IrRh2Al3(101) [P4/mmm], 11.3 Å film by HSE12 → electron work function 3.89 eV
Zn7S4Se3 [R3], I_Se, 1 in 6 by HSE → computed maximum gap around the Fermi energy 2.721 eV, computed energy of the lowest unoccupied state relative to the highest occupied state 0.000 eV
TaWMo2Se8 [Cm], Bi substituting for Mo (site 1 of 2), 1 in 4 by r²SCAN → mean density of states in a window of roughly ±0.4 eV centred on EF 0.422 states/eV per atom
SrCo2Ga2 [I4/mmm] by PBEsol+DMFT → maximum long-time d-shell magnetic moment in the paramagnetic phase 0.157 μB, maximum instantaneous local moment of a d shell 1.412 μB, quasiparticle mass enhancement 1.323